DFT results

an isolated system of one neutral phosphorus atom and one neutral manganese atom (head-on impact, CM-frame energies, lowest electronic state obtained) was studied in scalar-relativistic r2SCAN (remark: not checked against measurements), where its distance of closest approach r0 at E = 1000 eV equals 0.4571 Å and its distance of closest approach r0 at E = 3000 eV equals 0.3015 Å. The reaction Pd* + Cl* + Hacac(g) → Pd(acac)* + HCl(g) at a top Pd atom (originally bonded to 4 Cl) on α-PdCl2(110) (1.55 nm² cell) was studied in RPBE//r2SCAN+rVV10 (remark: not checked against measurements; a state may be metastable), where its reaction energy of the ligand's uptake equals 1.32 eV. Within PBE0-D3(BJ)//ωB97X-D3(BJ), the gas-phase dissociative electron attachment e⁻ + CuCl(OH2) → CuCl⁻ + H2O (remark: not checked against measurements) is found to have a thermochemical reaction threshold ΔE(0 K) of -0.24 eV. Within r2SCAN meta-GGA, InAs (F-43m) with C on 1.56% of the As sites (2.8×10²⁰ cm⁻³) (periodic array of neutral dopants, at the undoped r2SCAN+rVV10 lattice, no spin-orbit coupling) (remark: not checked against measurements) is found to have a distance of EF below the VB edge of 0.111 eV and a Fermi level position below the conduction band minimum of 0.203 eV.